Calculated properties

## Ga2BiTe [#141]
r2SCAN+rVV10 results
theoretical band gap Eg: 0.0 eV

## (10-1) PdIrO4 surface [#10]
r2SCAN meta-GGA results
electron work function: 6.9 eV

## ScHf5N4 [#12], Pd in dilute solid solution
r2SCAN meta-GGA results
solution energy of Pd: 1.30 eV
solution energy of Pd referenced to its chemical potential at saturation: 2.84 eV
ΔV per Pd atom: -0.8 Å³

## EuZnGe [P63/mmc], (0001) surface
r2SCAN+rVV10 results
electron work function: 2.1 eV

## (102) Ag2CdGeTe4 surface [#82]
HSE06, as a correction to r2SCAN+rVV10 results
remark: a learned potential puts a cut that couldn't be used 0.06 J/m² lower
HSE06 depth of the valence band maximum below the vacuum level: 5.46 eV
hybrid-functional (HSE06) electron affinity at the most stable facet: 4.64 eV

## rock salt HfN [#225], compare: structure
PBEsol against the same structure relaxed again results
ΔE (PBEsol) with respect to the trial's reported lower-lying structure: 19 meV/atom

## SrO2 [#139]
HSEsol results
magnetization M: 0.0 μB/atom

## Na2NpO4 [#61]
r2SCAN+U results
maximum local magnetic moment: 0.94 Bohr magnetons
saturation magnetization: 0.00 T
lowest energy among non-FM spin configurations, referenced to FM: -9 meV per magnetic atom

## Hf5CN3F [#160], NSP calculation
r2SCAN meta-GGA results
heat of formation: -1.7 eV atom⁻¹

## K3In2Te4 [#1]
r2SCAN+rVV10 results
theoretical band gap Eg: 1.4 eV

## AgZn2InO4 [#121]
r2SCAN meta-GGA results
D_calc: 6.30 g/cm³
decomposition energy ΔEd (compound minus competing phases): 156 meV/atom
cohesive energy (E_coh): 3.73 eV atom⁻¹

## TiNb4C4 [#12], slab: large
r2SCAN meta-GGA results
remark: −2.18 eV on another face
r²SCAN ΔE_ads(O): -2.729 eV